First-principles data

PBEsol run on ZnCdO2 (space group P3m1, no. 156) finished: lattice constant a = 3.385 Å, lattice constant c = 16.87 Å, density = 6.242 g/cm³, mean distance to the nearest neighbour = 2.048 Å, shortest distance from Zn to its first shell of neighbours = 1.943 Å, longest distance from Zn to its first shell of neighbours = 2.033 Å